| Crystal | Symmetry | System | Functional | Result |
|---|---|---|---|---|
| AlCu | P-6m2, hexagonal | (11-20) facet, 4.1 Å slab | r2SCAN | γ<sub>surf</sub> 1.39 J/m2 |
| SnSi<sub>2</sub>Ge<sub>3</sub> | Cm, monoclinic | neutral H interstitial, 36-atom simulation cell | PBEsol | max. displacement of host atoms 0.550 Å |